Calculated properties

## W₄BO (I4̄m2), (100)-oriented surface, 8.7 Å film
PET-OMat-S (machine-learned potential) results
surface energy: 1.6 J/m2

## Si₄C₃Ge (Amm2)
LDA results
density of states within about 0.4 eV of the Fermi level: 0.102 states/eV per atom